[HSE06] 4H-CSi, defect pair of a magnesium-on-silicon substitution and a scandium-on-silicon substitution, 4H polytype, charge +1, spin 2, on the hexagonal site of Si and the quasi-cubic site of Si, about Cs symmetry, nucleus: C with 3 Si at 1.86 to 1.88 Å and 1 Sc at 2.16 Å, with the most spin (remark: the ground state is unsure): carbon-13 contact hyperfine coupling = 15.2 MHz, ¹³C anisotropic hyperfine parameter b (A∥ = a + 2b) = 13.9 MHz, net spin within the atom's Voronoi cell = 0.586 electrons, net s-electron spin within the atom's projector augmented-wave sphere = 0.019 electrons, p contribution to the site's PAW-sphere spin magnetisation = 0.312 electrons
[HSE06] cubic C in Fd-3m, no. 227, defect pair of a substitutional aluminum atom and interstitial carbon, charge 0, spin 1/2, about C1 symmetry, nucleus: C with 4 C at 1.33 to 1.48 Å, part of the defect, 1.33 Å from the atom with the most spin: carbon-13 contact hyperfine coupling = -23.7 MHz, ¹³C anisotropic hyperfine parameter b (A∥ = a + 2b) = -3.05 MHz, net spin within the atom's Voronoi cell = 0.006 electrons, net s-electron spin within the atom's projector augmented-wave sphere = -0.003 electrons, p contribution to the site's PAW-sphere spin magnetisation = -0.009 electrons